Simulation summary

Fe2LaC2 [I4/mmm] by AM05+U → volume 12.0 Å³/atom